Task: estimate the r²SCAN result for Se substituting for P (site 2 of 2) in Al7P4As3 (C2) (1 in 8).
Answer: a 12.46 Å, unit cell dimension b 5.560 Å, cell length c 8.788 Å, mean dopant–neighbour distance over the 4 closest atoms 2.531 Å and relative change in volume per atom 0.437 %

Task: estimate the HSE06 result for neutral Va_Cu in tetragonal Cu2VNbGe4 (P4mm) (32-atom cell).
Answer: density of states N(E) averaged over approximately E$_{F}$ ± 0.4 eV 0.214 states/eV per atom